Formula & Symmetry & System & Method & Result & expt. \\
\hline
scheelite-type sodium metaperiodate & - & - & r²SCAN+rVV10 & theoretical density 4.38 g/cm^3; energy above the lowest-energy combination of other phases 107 meV per atom; E$_{coh}$ per atom 3.08 eV atom⁻¹ & density = 4.17 g/cm³ \\
vanadium(IV) oxyfluoride (VOF$_{2}$) & P4/nmm & element: V & PBEsol+U+V & mean Hubbard parameter U from linear-response calculations 6.20 eV; average metal–ligand intersite Hubbard V from linear response 1.48 eV; d-state share of the valence band edge calculated with PBEsol+U+V 55 % & - \\
Fe1 N2 Y1 & I$\bar{4}$2d & - & r²SCAN+rVV10 & E$_{f}$ -0.89 eV atom⁻¹ & - \\
F4 Li1 Mn1 & I4$_{1}$md & - & r2SCAN meta-GGA & theoretical density 3.44 g/cm^3; energy above the lowest-energy combination of other phases -11 meV per atom; E$_{coh}$ per atom 4.36 eV atom⁻¹ & - \\